Computed values

Formula	System	Method	Remark	Result
a-HfO2 with a surface OH coverage of 6.7 per nm²	reaction C4H11O3Si* + H2O → Si(nBu)(OH)3 + OH* at a full inhibitor layer of butyltrihydroxysilane (bound by Si(nBu)(OH)3 + OH* → SiC4H11O3* + H2O; 4.2 per nm²), lateral cell area 1.19 nm², under 10 Pa of gas	transition-state theory on optB88-vdW//r2SCAN+rVV10	r2SCAN+rVV10 missed its lab check on layers' densities and losses; a higher saddle may lie on the way; a lower path may exist; one patch of a glass that a learned potential made; the loss may only thin the layer; the reference surface relaxed to a lower form	log10 of the net rate per site in s⁻¹, ignoring competing reactions (150 °C) -6.0; log10 of the net rate per site in s⁻¹, ignoring competing reactions (250 °C) -3.0; log10 of the net rate per site in s⁻¹, ignoring competing reactions (350 °C) -1.1; log10 of the net rate per site in s⁻¹, ignoring competing reactions (450 °C) -0.5
a-SiO2 with a surface OH coverage of 4.1 per nm²	reaction OH* + Si(OH)(OtBu)3 → C12H27O4Si* + H2O (Si(OH)(OtBu)3 = tris(tert-butoxy)(hydroxy)silane) at a full inhibitor layer of (dimethylamino)trimethylsilane (bound by SiMe3(NMe2) + H* → SiC3H9* + C2H7N; 2.8 per nm²), less one molecule per cell,, lateral cell area 1.45 nm², under 10 Pa of gas	transition-state theory on HSE06-D3(BJ)//r2SCAN+rVV10	not checked against measurements; one patch of a glass that a learned potential made; the slab has a lower form; with estimated vibrations	log10 of the net rate per site in s⁻¹, ignoring competing reactions (150 °C) -10.9; log10 of the net rate per site in s⁻¹, ignoring competing reactions (250 °C) -9.5; log10 of the net rate per site in s⁻¹, ignoring competing reactions (350 °C) -8.5
bare Ru(0001)	reaction Ru(EtCp)2 → C14H17Ru* + H* (by C-H scission; Ru(EtCp)2 = bis(ethylcyclopentadienyl)ruthenium) at a full inhibitor layer of FC6H4NH2 (bound by FC6H4NH2 → C6H5NF* + ½ H2; 2.5 per nm²), less one molecule per cell,, 1.57 nm² cell, gas at 10 Pa	transition-state theory on rev-vdW-DF2//r2SCAN+rVV10	not checked against measurements; assumes that the H is carried off; with estimated vibrations	log10 of the net rate per site in s⁻¹, ignoring competing reactions (150 °C) 3.4; log10 of the net rate per site in s⁻¹, ignoring competing reactions (250 °C) 2.4; log10 of the net rate per site in s⁻¹, ignoring competing reactions (350 °C) 1.8
clean Cu(111)	reaction C7H5O2* → C7H5O* + O* at a full inhibitor layer of benzoic acid (bound by PhCOOH → C7H5O2* + ½ H2; 5.4 per nm²), 1.48 nm² surface unit cell	transition-state theory on r2SCAN+rVV10	this method missed its lab check on layers' densities and losses; faster ways of decomposing weren't searched; other bonds change too; the product can fall back, so it assumes a further step that takes 1 s; the products may lie far above their lowest places; with estimated vibrations	log10 of the net rate per site in s⁻¹, ignoring competing reactions (150 °C) -22.9; log10 of the net rate per site in s⁻¹, ignoring competing reactions (250 °C) -18.6; log10 of the net rate per site in s⁻¹, ignoring competing reactions (350 °C) -15.7; log10 of the net rate per site in s⁻¹, ignoring competing reactions (450 °C) -13.5
bare TiN(100)	reaction Ru(cymene)(chd) → Ru(cymene)* + chd* (Ru(cymene)(chd) = (1,3-cyclohexadiene)(p-cymene)ruthenium) at a full inhibitor layer of acetic acid (bound by AcOH → C2H3O2* + ½ H2; 5.6 per nm²), 1.78 nm² cell, gas at 10 Pa	transition-state theory on optB88-vdW//r2SCAN+rVV10	not checked against measurements; a surface atom is drawn up, over an unknown barrier; from a constrained structure, not a true saddle; its electronic state is in doubt; the final products' energy is unknown; the inhibitors move aside, over an unknown barrier; with estimated vibrations	log10 of the net rate per site in s⁻¹, ignoring competing reactions (150 °C) -71.0; log10 of the net rate per site in s⁻¹, ignoring competing reactions (250 °C) -57.9; log10 of the net rate per site in s⁻¹, ignoring competing reactions (350 °C) -49.0
clean W(110)	reaction Hf(NMe2)4 → C8H23HfN4* + H* (by C-H scission; Hf(NMe2)4 = tetrakis(dimethylamido)hafnium) at a full inhibitor layer of (dimethylamino)dimethyl(3,3,3-trifluoropropyl)silane (bound by SiMe2(C2H4CF3)(NMe2) → SiC6H13NF3* + CH3*; 1.3 per nm²), lateral cell area 1.48 nm², under 10 Pa of gas	transition-state theory on r2SCAN+rVV10	not checked against measurements; an unconfirmed saddle; assumes that the H is carried off; the inhibitors move aside, over an unknown barrier; with estimated vibrations	log10 of the net rate per site in s⁻¹, ignoring competing reactions (150 °C) 1.0; log10 of the net rate per site in s⁻¹, ignoring competing reactions (250 °C) -0.5; log10 of the net rate per site in s⁻¹, ignoring competing reactions (350 °C) -1.5